First-principles data

Crystal & Space group & Method & Volume [Å³ per atom] \\
\hline
Sc$_4$As$_3$S & No. 65 & LDA & 18.6 \\